Calculations on the short-circuited W(110)/Pca2_1-Hf<sub>0.5</sub>Zr<sub>0.5</sub>O<sub>2</sub>(001)/W(110) heterostructure (8 cation planes thick, ordered alloy, bcc W strained to fit the film, abrupt single-domain model, polarization counted from cubic fluorite, with Ta in place of the metal of the electrode's first plane at its top interface, polarized toward the top interface, at the interface that the polarization points away from) with r2SCAN+rVV10 (remark: not checked against measurements) yield an area-normalised count of contacts from film oxygen to electrode tungsten of 18.9 per nm², a length of the shortest contact between oxygen in the film and tungsten in the electrode of 2.07 Å, an average O(film)–W(electrode) contact distance of 2.18 Å, an area-normalised count of contacts from film zirconium to electrode tungsten of 13.9 per nm², a length of the shortest contact between zirconium in the film and tungsten in the electrode of 2.93 Å and an average Zr(film)–W(electrode) contact distance of 3.40 Å.